DFT results

| crystal | symmetry | functional | result |
|---|---|---|---|
| ScTi2Ni2 intermetallic | P4/mbm | r2SCAN meta-GGA | wavelength of the dip in reflectivity 440 nm; reflectance at the dip minimum 48 % |
| Cr(SO4)2 | R3 | r2SCAN+U | calculated energy gap Eg in the insulating spin channel 3.22 eV |